Computed values

| crystal | space group | case | theory | net spin moment of the cell [μB] | largest spin moment on one atom [μB] |
|---|---|---|---|---|---|
| La2YLuO6 (lanthanum yttrium lutetium oxide) | P21/c, monoclinic | Mg on the Lu site (MgLu), sublattice concentration 1/4 | HSE06 | 1 | 0.144 |